DFT results

Formula & Space group & System & Functional & Remark & top zone-centre optical mode [cm-1] \\
\hline
Tl2SeI4 & No. 139 & - & PBEsol & without LO-TO splitting & 151 \\
FeS & P4/nmm & +2% uniaxial strain along [100] & r2SCAN+D3(BJ) & without LO-TO splitting & 427 \\